DFT results

tetragonal LuBiSc₂O₆ [P4/mmm] (in the unit cell of LuBiAl₂O₆) was studied in LDA, where its average nearest-neighbor distance ⟨d_NN⟩ equals 1.976 Å and its ⟨d_NN⟩ (Sc site, 6-fold coordination) equals 1.839 Å.
Within PBE, orthorhombic Hf₂SiGe [Pmmm] (in the unit cell of Ti₂SiGe) is found to have an average nearest-neighbor distance ⟨d_NN⟩ of 2.637 Å and a ⟨d_NN⟩ (Hf site, 12-fold coordination) of 2.812 Å.
Within PBEsol, CdAg6Cl8 [I4/mmm] (on the lattice of MgAg6Cl8) is found to have an average nearest-neighbor distance ⟨d_NN⟩ of 2.671 Å and a ⟨d_NN⟩ (Cd site, 6-fold coordination) of 2.624 Å.
trigonal Ga₂S₂Se [P3̄m1] (under 1.5 GPa pressure) was studied in PBE+D3(BJ) (remark: doubtful), where its average nearest-neighbor distance ⟨d_NN⟩ equals 2.323 Å and its shortest bond length from Ga to its first coordination sphere equals 2.305 Å.
Within PBEsol, MgMnSeTe [Pm] (+2% uniaxial strain along [001], other dimensions held) is found to have an average nearest-neighbor distance ⟨d_NN⟩ of 2.747 Å, a shortest bond length from Te to its first coordination sphere of 2.817 Å and a maximum distance from Te to its first-shell neighbors of 2.986 Å.
Within PBE, rhombohedral Li₂TaNbO₆ [R3̄] (+2% biaxial strain in (101̄0), no Poisson relaxation) is found to have an average nearest-neighbor distance ⟨d_NN⟩ of 2.017 Å, a shortest bond length from O to its first coordination sphere of 1.999 Å and a maximum distance from O to its first-shell neighbors of 2.090 Å.
orthorhombic HfTi₂O₆ [C222] (in the unit cell of GeTi₂O₆) was studied in PBE, where its average nearest-neighbor distance ⟨d_NN⟩ equals 1.794 Å and its ⟨d_NN⟩ (Hf site, 4-fold coordination) equals 1.910 Å.
Within PBEsol, rhombohedral ZrNbCN [R3m] (+2% biaxial strain in (0001), no Poisson relaxation) is found to have an average nearest-neighbor distance ⟨d_NN⟩ of 2.263 Å, a shortest bond length from Zr to its first coordination sphere of 2.301 Å and a maximum distance from Zr to its first-shell neighbors of 2.324 Å.
Within PBEsol, a sheet of InGaSSe (+0.75% biaxial strain in its plane) is found to have an average nearest-neighbor distance ⟨d_NN⟩ of 2.501 Å, a thickness d from the bottommost to the topmost atom of 4.991 Å, a shortest bond length from Ga to its first coordination sphere of 2.404 Å and a maximum distance from Ga to its first-shell neighbors of 2.608 Å.
Within PBE, EuZn2Ge2 [I4/mmm] (on the lattice of EuNi2Ge2) is found to have an average nearest-neighbor distance ⟨d_NN⟩ of 2.563 Å and a ⟨d_NN⟩ (Zn site, 4-fold coordination) of 2.457 Å.
hexagonal-diamond Ge [P63/mmc] (+4.5% shear strain between [1-100] and [0001]) was studied in PBE, where its average nearest-neighbor distance ⟨d_NN⟩ equals 2.482 Å, its shortest bond length from Ge to its first coordination sphere equals 2.479 Å and its maximum distance from Ge to its first-shell neighbors equals 2.509 Å.
Within PBEsol, orthorhombic MnFePtPd [Cmmm] is found to have an average nearest-neighbor distance ⟨d_NN⟩ of 2.603 Å, a cell parameter a of 7.645 Å, a b-axis lattice constant of 10.58 Å, a length of lattice vector c of 2.726 Å and a ⟨d_NN⟩ (Pd site, 12-fold coordination) of 2.723 Å.
Within r2SCAN, cubic ThSn₃ [Pm3̄m] (in the unit cell of ThRh₃) is found to have an average nearest-neighbor distance ⟨d_NN⟩ of 2.901 Å and a ⟨d_NN⟩ (Sn site, 12-fold coordination) of 2.901 Å.
Within r2SCAN, rhombohedral HfZr₃Se₈ [R3̄m] (under +1.8% shear between [0001] and [11̄00]) is found to have an average nearest-neighbor distance ⟨d_NN⟩ of 2.676 Å, a shortest bond length from Hf to its first coordination sphere of 2.644 Å and a maximum distance from Hf to its first-shell neighbors of 2.914 Å.
orthorhombic GeSiO₄ [Cmmm] (in the unit cell of HfSiO₄) was studied in PBE, where its average nearest-neighbor distance ⟨d_NN⟩ equals 1.912 Å and its ⟨d_NN⟩ (Ge site, 6-fold coordination) equals 2.004 Å.
tetragonal Ba₃Sc₂O₆ [I4/mmm] (in the unit cell of Ba₃In₂O₆) was studied in PBEsol, where its average nearest-neighbor distance ⟨d_NN⟩ equals 2.226 Å and its ⟨d_NN⟩ (Sc site, 5-fold coordination) equals 2.091 Å.
monoclinic W₃MoTe₈ [Pm] (under +3.38% shear between [001] and [100]) was studied in PBE+D3(BJ), where its average nearest-neighbor distance ⟨d_NN⟩ equals 2.737 Å, its shortest bond length from Te to its first coordination sphere equals 2.704 Å and its maximum distance from Te to its first-shell neighbors equals 2.810 Å.
Within PBE, trigonal GaNbTe₂ [P3̄m1] (in the unit cell of ScNbTe₂) is found to have an average nearest-neighbor distance ⟨d_NN⟩ of 2.834 Å and a ⟨d_NN⟩ (Ga site, 6-fold coordination) of 2.962 Å.
hexagonal Nb₄VC₂N₃ [P6̄m2] (-2.25% strain along the [112̄0] axis, no transverse cell relaxation) was studied in PBEsol, where its average nearest-neighbor distance ⟨d_NN⟩ equals 2.162 Å, its shortest bond length from C to its first coordination sphere equals 2.111 Å and its maximum distance from C to its first-shell neighbors equals 2.194 Å.
cubic SrCo₂ [Fd3̄m] (in the unit cell of SrRh₂) was studied in PBEsol, where its average nearest-neighbor distance ⟨d_NN⟩ equals 2.852 Å and its ⟨d_NN⟩ (Co site, 6-fold coordination) equals 2.696 Å.
Within PBEsol, rhombohedral LiBiO₃ [R3c] (in the unit cell of LiNbO₃) is found to have an average nearest-neighbor distance ⟨d_NN⟩ of 1.944 Å and a ⟨d_NN⟩ (Bi site, 6-fold coordination) of 2.093 Å.
Within PBE, tetragonal Y₂MnFeO₆ [P4/mmm] (in the unit cell of La₂MnFeO₆) is found to have an average nearest-neighbor distance ⟨d_NN⟩ of 2.090 Å and a ⟨d_NN⟩ (Y site, 12-fold coordination) of 2.745 Å.
Within PBEsol, trigonal In₃GaAl₂As₆ [P3m1] (in the unit cell of In₃GaAl₂P₆) is found to have an average nearest-neighbor distance ⟨d_NN⟩ of 2.433 Å and a ⟨d_NN⟩ (As site, 4-fold coordination) of 2.458 Å.
Bi3SbS2Te4 [Cm] (+3.38% shear strain between [100] and [010]) was studied in LDA, where its average nearest-neighbor distance ⟨d_NN⟩ equals 2.883 Å, its shortest bond length from S to its first coordination sphere equals 2.588 Å and its maximum distance from S to its first-shell neighbors equals 3.175 Å.
rhombohedral TaMoC₂ [R3̄m] (+3.6% biaxial strain in (101̄0), no Poisson relaxation) was studied in PBEsol, where its average nearest-neighbor distance ⟨d_NN⟩ equals 2.219 Å, its shortest bond length from Ta to its first coordination sphere equals 2.218 Å and its maximum distance from Ta to its first-shell neighbors equals 2.257 Å.
Within PBEsol, RuTi [Pm-3m] (on the lattice of RuAl) is found to have an average nearest-neighbor distance ⟨d_NN⟩ of 2.577 Å and a ⟨d_NN⟩ (Ti site, 8-fold coordination) of 2.577 Å.
monoclinic Mg₂Cd₂SeTe₃ [Cm] (+1.6% strain along the [001] axis, no transverse cell relaxation) was studied in r2SCAN, where its average nearest-neighbor distance ⟨d_NN⟩ equals 2.731 Å, its shortest bond length from Se to its first coordination sphere equals 2.651 Å and its maximum distance from Se to its first-shell neighbors equals 2.721 Å.
Within PBE, cubic Pb₃SiO [Pm3̄m] (in the unit cell of Ba₃SiO) is found to have an average nearest-neighbor distance ⟨d_NN⟩ of 2.923 Å and a ⟨d_NN⟩ (Pb site, 2-fold coordination) of 2.699 Å.
rhombohedral ZrTi₂Nb₂N₅ [R3m] (under +4.5% shear between [0001] and [11̄00]) was studied in PBE, where its average nearest-neighbor distance ⟨d_NN⟩ equals 2.135 Å, its shortest bond length from Ti to its first coordination sphere equals 2.098 Å and its maximum distance from Ti to its first-shell neighbors equals 2.189 Å.
orthorhombic RbKS₃ [Cmc2₁] (+3% strain along the [001] axis, no transverse cell relaxation) was studied in PBEsol, where its average nearest-neighbor distance ⟨d_NN⟩ equals 2.537 Å, its shortest bond length from K to its first coordination sphere equals 3.104 Å and its maximum distance from K to its first-shell neighbors equals 3.732 Å.
Within PBEsol, cubic TiRu₂Al [Fm3̄m] (in the unit cell of TiNi₂Al) is found to have an average nearest-neighbor distance ⟨d_NN⟩ of 2.523 Å and a ⟨d_NN⟩ (Ru site, 8-fold coordination) of 2.523 Å.
MoV3O8 [C2/m] (+1.5% biaxial strain in the (001) plane, other dimensions held) was studied in r2SCAN, where its average nearest-neighbor distance ⟨d_NN⟩ equals 1.946 Å, its shortest bond length from V to its first coordination sphere equals 1.950 Å and its maximum distance from V to its first-shell neighbors equals 2.004 Å.